According to r2SCAN+D3(BJ), Hf2S3Se (Fmm2) (at 12 GPa) has an average volume per atom of 16.7 Å^3/atom.
At the PBEsol level, AgHg2GaSe2S2 (P1, triclinic) shows an average volume per atom of 25.0 Å^3/atom.